Calculated properties

- Be4Si3GeP2Sb2As4 (#1): B1WC (remark: doubtful: it includes the strain energy of another functional's geometry) energy of mixing from Be2Ge2PSbAs2 and Be2Si2PSbAs2 in the P1 structure -1.962 meV/atom